Task: estimate the LDA result for orthorhombic Li₂Ga (Cmcm) (uniaxially strained by +2% along [010], zero transverse strain).
Answer: N(E) within ~0.2 eV of EF 0.235 states/eV per atom, energy relative to the unstrained structure 0.976 meV/atom and longitudinal stress in uniaxial tension (+) or compression (−) 1.144 GPa

Q: What does OFR2 give for La4Sc (R-3m) (at 2 GPa)?
A: The N(E) within ~0.2 eV of EF is 1.571 states/eV per atom.

Q: What does LDA (VWN) give for rhombohedral PtTe (R3̄m) (+1.2% [11̄00] uniaxial strain)?
A: The N(E) within ~0.2 eV of EF is 0.471 states/eV per atom and the mean Fermi speed is 7.886 10⁵ m/s.

Q: What does PBEsol give for tetragonal ZrNi₂Si₂ (I4/mmm) ((001)-plane biaxial strain: +1.2%)?
A: The N(E) within ~0.2 eV of EF is 0.555 states/eV per atom, the energy relative to the unstrained structure is 2.648 meV/atom and the average in-plane stress (σxx + σyy)/2 (tensile > 0) is 2.750 GPa.

Q: What does vdW-DF-C09 give for cubic Ti₂MoRu (Fm3̄m)?
A: The N(E) within ~0.2 eV of EF is 0.953 states/eV per atom, the mean Fermi speed is 4.819 10⁵ m/s, the shear modulus (VRH average) is 74.84 GPa, the polycrystalline Young's modulus (Hill) is 201.5 GPa, the elastic tensor component C11 is 358.0 GPa and the elastic tensor component C12 is 149.2 GPa.

Q: What does SOGGA give for tetragonal Ba₂CuAgN (P4/mmm)?
A: The N(E) within ~0.2 eV of EF is 0.560 states/eV per atom.

Q: What does HSE06 give for trigonal Ga₂Al₂N₃P (P3m1)?
A: The N(E) within ~0.2 eV of EF is 0.022 states/eV per atom.

Task: estimate the LDA result for tetragonal TaAuNi₂ (I4/mmm).
Answer: N(E) within ~0.2 eV of EF 1.033 states/eV per atom and mean Fermi speed 1.899 10⁵ m/s

Task: estimate the optB88-vdW result for tetragonal Al₂Y (I4/mmm) (at the lattice parameters of Mg₂Y).
Answer: N(E) within ~0.2 eV of EF 0.923 states/eV per atom and mean Fermi speed 4.898 10⁵ m/s

Task: estimate the LDA result for δ′-niobium nitride (P6₃/mmc) (uniaxially strained by +1.5% along [11̄00], zero transverse strain).
Answer: N(E) within ~0.2 eV of EF 0.219 states/eV per atom, mean Fermi speed 4.627 10⁵ m/s, energy relative to the unstrained structure 4.399 meV/atom and longitudinal stress in uniaxial tension (+) or compression (−) 9.074 GPa

Q: What does rVV10 give for orthorhombic Cu₃Co (Pmmm)?
A: The N(E) within ~0.2 eV of EF is 0.887 states/eV per atom, the mean Fermi speed is 2.885 10⁵ m/s, the spin polarisation of the electronic states near the Fermi level is -63.68 % and the max. atomic spin moment ms is 1.500 μB.

Task: estimate the PBEsol result for tetragonal Nb₆WZn (I4/mmm).
Answer: N(E) within ~0.2 eV of EF 1.066 states/eV per atom, shear modulus (VRH average) 48.42 GPa, polycrystalline Young's modulus (Hill) 133.8 GPa, elastic tensor component C11 276.9 GPa, elastic tensor component C12 153.4 GPa and elastic tensor component C13 143.8 GPa